First-principles data

Crystal	Space group	System	Method	Remark	Result	observed
GeHfO4(100) slab	Cmmm	6.5 Å film	PBE	-	IP 8.01 eV	-
ZnGeCl6	-	neutral Zn vacancy in a sheet, 32-atom cell	WC	-	cell spin magnetic moment 2 μB; largest local spin magnetic moment μ_spin 0.248 μB	-
ordered ZnSe0.5Te0.5	P3m1	-	SevenNet-0 (machine-learned potential)	-	K_0 46 GPa	-
Cr2S4Zn	I41/amd	-	LDA	doubtful: the moment doesn't fit the electron count, so bands are partly filled on this k-mesh	calculated energy gap between occupied and unoccupied states 0.000 eV	-
Rh	Fm-3m	(110) surface, 4.0 Å film	PBE	doubtful: it includes the strain energy of another functional's geometry	surface energy 2.36 J m-2	-
AuPdSn8	C222	-	PET-OMAD-S (machine-learned potential)	without LO-TO splitting	highest-frequency Γ mode without LO–TO splitting 157 1/cm	-
Al2NiTa(100) slab	I-4m2	5.7 Å film	PET-OMat-S (machine-learned potential)	-	surface energy 1.86 J m-2	-
Tl2SnCl6	Fm-3m	-	HSE06@PBE	-	calculated band gap 3.73 eV	-
AlAs2In2P(010) slab	Cm	6.2 Å film	PBE	-	IP 5.14 eV	-
β-GaTe	-	-	PET-OMat-S (machine-learned potential)	doubtful: it includes the strain energy of another functional's geometry	formation energy -0.35 eV atom⁻¹	GaTe (C2/m): formation enthalpy = -78.8 kJ/mol (298 K, calorimetry)
MgSe3Zn2	P3m1	neutral V_Mg center, 24-atom cell	PBEsol	doubtful: the moment doesn't fit the electron count, so bands are partly filled on this k-mesh	cell spin magnetic moment 0.776 μB; largest local spin magnetic moment μ_spin 0.097 μB	-
CdI2-type FeI2	-	Cu_Fe center, 1 in 8	rev-vdW-DF2	-	energy of substitution -0.23 eV	-